First-principles data

Sn2Mg2Sr in No. 139 was studied in LAK, where its formation energy equals -0.35 eV per atom.
Within LDA, As2OS2 in No. 1 (remark: doubtful: it includes the strain energy of another functional's geometry) is found to have a formation energy of -0.54 eV per atom.
Within PBEsol, VInF3 in Pm-3m is found to have a formation energy of -2.06 eV per atom.
TaZrC in No. 160 was studied in PBEsol, where its formation energy equals -0.59 eV per atom.
Al5P2AsSb2 in No. 160 was studied in LDA (remark: doubtful: it includes the strain energy of another functional's geometry), where its formation energy equals -0.34 eV per atom.
Within LDA, Hg5SSe4 in No. 139 (remark: doubtful: it includes the strain energy of another functional's geometry) is found to have a formation energy of -0.12 eV per atom.
L11 PdPt in R-3m was studied in RPA@r²SCAN, where its formation energy equals -0.08 eV per atom.
Within r²SCAN, Ga3AlP2Bi2 in No. 38 is found to have a formation energy of -0.17 eV per atom.
Within RPA@r²SCAN, CaLaAsTe in R3m is found to have a formation energy of -1.71 eV per atom.
LaYO4 in P1 was studied in MS0, where its formation energy equals -3.14 eV per atom.
Within PBEsol, InRhPtHf in No. 216 is found to have a formation energy of -0.77 eV per atom.
Within r²SCAN, Ni4ScMg in No. 216 is found to have a formation energy of -0.39 eV per atom.
Within HSE06, BaGa2Se4 in Cccm is found to have a formation energy of -1.26 eV per atom.
Within r²SCAN, BaSrZnO2Br2 in Cm is found to have a formation energy of -2.44 eV per atom.
TiMo2Cr in P4/mmm was studied in RPA@r²SCAN, where its formation energy equals 0.01 eV per atom.
TlHGeF6 in No. 1 was studied in SevenNet-0 (machine-learned potential), where its formation energy equals -2.12 eV per atom.